Computed values

IrAl(110) / TaN(0001) (WC type, Ta-terminated) coincidence interface containing interstitial C, 1.14 nm² of interface per solute atom, surface cell ratio 9:16, relative rotation 5.9°, residual TaN strain -0.4% / -4.2% by PBEsol (remark: the same calculation in r2SCAN missed its lab check; an idealized interface, with no sites tried inside the TaN; the conductor would break within itself first) -> Rice-Wang embrittlement energy per solute atom, signed negative for embrittlers and positive for cohesion enhancers, solute ending up on the TaN fracture surface -0.61 eV
clean (111) surface of platinum, full inhibitor layer of (dimethylamino)trimethylsilane (bound by SiMe3(NMe2) → SiC5H14N* + ½ H2), 1.8 molecules per nm² in a 1.67 nm² surface cell by r2SCAN+rVV10 -> work function 3.60 eV
the reaction Mo(C2H4)Cl4* → MoCl4* + C2H4* on Mo(110) by harmonic transition-state theory on rev-vdW-DF2 (remark: this method missed its lab check on barriers; no saddle was found on the path) -> log10 of the forward rate constant in s⁻¹ at 200 °C 8.8, log10 of the forward rate constant in s⁻¹ at 300 °C 10.2, log10 of the forward rate constant in s⁻¹ at 400 °C 11.2, log10 of the site-normalized backward rate constant in s⁻¹ at unit coverages, 300 °C 0.6
bare platinum(111) versus amorphous SiO2, OH coverage 4.1 nm⁻², initial uptake of (benzene)(1,3-cyclohexadiene)ruthenium with no inhibitor, precursor gas at 10 Pa by transition-state theory on rev-vdW-DF2//r2SCAN+rVV10 (no better than guessing on published processes) (remark: this method missed its lab check on sticking probabilities; first steps on ideal surfaces, not a film's selectivity; one patch of a glass that a learned potential made; the limits are for a further step that takes 1 s or no time; the slab has a lower form; this approach missed its lab check on selectivity; uptake on SiO2 may be too low) -> lower estimate of log10 of the relative uptake rate, Pt(111) vs. SiO2, at T = 150 °C 2.7, lower estimate of log10 of the relative uptake rate, Pt(111) vs. SiO2, at T = 250 °C 3.2, lower estimate of log10 of the relative uptake rate, Pt(111) vs. SiO2, at T = 350 °C 3.5, upper limit of log10(R_Pt(111)/R_SiO2) for uptake at 150 °C 6.0, upper limit of log10(R_Pt(111)/R_SiO2) for uptake at 250 °C 8.6, upper limit of log10(R_Pt(111)/R_SiO2) for uptake at 350 °C 10.2
O-adsorbed RuAl(110) (θ = 4.0 O/nm², initially adsorbate-free surface), reaction H2O(g) → O(surface) + H2(g), 1.00 nm² surface cell by RPBE//r2SCAN+rVV10 (remark: r2SCAN+rVV10 missed its lab check; r2SCAN+rVV10's magnetism here may be an artefact; this coverage is unstable against its neighbours, or a lower structure was missed) -> mean energy of reaction for building up this coverage from zero -0.25 eV
the reaction MoO(NH)* → Mo(NH)* + O* on Mo/N-terminated β-Mo2N(001) by rev-vdW-DF2 (remark: this method missed its lab check; the saddle has no imaginary mode on a rigid slab) -> activation energy (Ea) relative to the adsorbed reactant state 2.12 eV
cluster of 4 Ru atoms on the bare TiN(100) surface, adsorbed without reacting with the surface by RPBE (remark: the same calculation in r2SCAN+rVV10 missed its lab check) -> energy of the heaped or upright form less the flat-lying form 0.14 eV
non-crystalline Ga-Zn oxide of metal composition Ga:Zn = 1:1, O atom (bonded to 1 Ga and 2 Zn; 3.09 Å from the defect) at interstitial H (charge -1; as H on metal; nearest metals Ga at 1.6 Å, Ga at 2.2 Å, Ga at 3.0 Å, Zn at 3.1 Å and Zn at 3.3 Å) by LAK on r2SCAN geometries (remark: such values missed their lab check; a learned potential made the glass; usually not the lowest form at this charge) -> C_Q(¹⁷O) -3.04 MHz